Crystal	Symmetry	Method	Result
platinum iron germanide Pt2FeGe	Fmmm, no. 69	r2SCAN	modulus of the Fe atomic spin moment with SO coupling 2.99 Bohr magnetons
CeAu3Al7 intermetallic	R-3c, no. 167	r2SCAN	modulus of the Ce atomic spin moment with SO coupling 0.94 Bohr magnetons
Hf6FeRu5 intermetallic	Immm, no. 71	r2SCAN	modulus of the Fe atomic spin moment with SO coupling 1.06 Bohr magnetons
Fr2MnV2O6Br2	Cmm2	r2SCAN+U	modulus of the Mn atomic spin moment with SO coupling 4.06 Bohr magnetons
HfV2MoO6	R3	r2SCAN+U	modulus of the Mo atomic spin moment with SO coupling 1.72 Bohr magnetons
W2NiPt8 intermetallic	C2/m, no. 12	r2SCAN	modulus of the Ni atomic spin moment with SO coupling 0.84 Bohr magnetons; total spin mag. moment incl. SO coupling 0.97 μB per formula unit
lithium cerium uranium sulfide Li3CeU2S6	C2/m, no. 12	r2SCAN	modulus of the Ce atomic spin moment with SO coupling 1.07 Bohr magnetons; modulus of the U atomic spin moment with SO coupling 2.32 Bohr magnetons; total spin mag. moment incl. SO coupling 6.77 μB per formula unit
TiFeIrZn	I-4m2	r2SCAN	modulus of the Fe atomic spin moment with SO coupling 2.74 Bohr magnetons
Rh2PdSn intermetallic	I4/mmm, no. 139	r2SCAN	modulus of the Rh atomic spin moment with SO coupling 0.19 Bohr magnetons; modulus of the Pd atomic spin moment with SO coupling 0.15 Bohr magnetons; total spin mag. moment incl. SO coupling 0.50 μB per formula unit
bismuth magnesium manganese oxide Bi2MgMnO6	P21/c, no. 14	r2SCAN+U	modulus of the Mn atomic spin moment with SO coupling 2.59 Bohr magnetons
potassium technetium iodide K2TcI6	P21/c, no. 14	r2SCAN+rVV10	modulus of the Tc atomic spin moment with SO coupling 2.35 Bohr magnetons
LiCuU2O2Se2	P-4m2, no. 115	r2SCAN	modulus of the U atomic spin moment with SO coupling 2.15 Bohr magnetons
cesium lead vanadium iodide CsPbVI6	P1, no. 1	r2SCAN+U+rVV10	modulus of the V atomic spin moment with SO coupling 2.01 Bohr magnetons; total spin mag. moment incl. SO coupling 2.01 μB per formula unit
CrNiIr2	Pmmm	r2SCAN	modulus of the Cr atomic spin moment with SO coupling 2.13 Bohr magnetons; modulus of the Ir atomic spin moment with SO coupling 0.16 Bohr magnetons; total spin mag. moment incl. SO coupling 0.80 μB per formula unit
CrI2	Cmc21	r2SCAN+U+rVV10	modulus of the Cr atomic spin moment with SO coupling 3.74 Bohr magnetons
FeGeSbO6	P42nm, no. 102	r2SCAN+U	modulus of the Fe atomic spin moment with SO coupling 4.03 Bohr magnetons
sodium iridium fluoride NaIrF6	C2/m, no. 12	r2SCAN	modulus of the Ir atomic spin moment with SO coupling 0.77 Bohr magnetons
plutonium molybdenum oxide PuMoO6	P21/c, no. 14	r2SCAN+U	modulus of the Pu atomic spin moment with SO coupling 1.49 Bohr magnetons
nickel iron protactinium oxide Ni2FePaO6	R3, no. 146	r2SCAN+U	modulus of the Ni atomic spin moment with SO coupling 1.65 Bohr magnetons; modulus of the Fe atomic spin moment with SO coupling 3.99 Bohr magnetons; total spin mag. moment incl. SO coupling 4.99 μB per formula unit
thallium neptunium niobium oxide TlNpNbO6	P-31c, no. 163	r2SCAN	modulus of the Np atomic spin moment with SO coupling 0.93 Bohr magnetons; total spin mag. moment incl. SO coupling 0.94 μB per formula unit
Ni14RuIr intermetallic	Amm2, no. 38	r2SCAN	modulus of the Ru atomic spin moment with SO coupling 0.83 Bohr magnetons; modulus of the Ir atomic spin moment with SO coupling 0.42 Bohr magnetons; total spin mag. moment incl. SO coupling 11.58 μB per formula unit
thallium lead uranium sulfide Tl3Pb2US6	C2/m, no. 12	r2SCAN+rVV10	modulus of the U atomic spin moment with SO coupling 1.11 Bohr magnetons
sodium silver lead chloride Na2AgPbCl8	P-1, no. 2	r2SCAN+rVV10	modulus of the Ag atomic spin moment with SO coupling 0.38 Bohr magnetons
U2SbO2	I4/mmm	r2SCAN	modulus of the U atomic spin moment with SO coupling 1.92 Bohr magnetons; modulus of the Sb atomic spin moment with SO coupling 0.15 Bohr magnetons; total spin mag. moment incl. SO coupling 4.77 μB per formula unit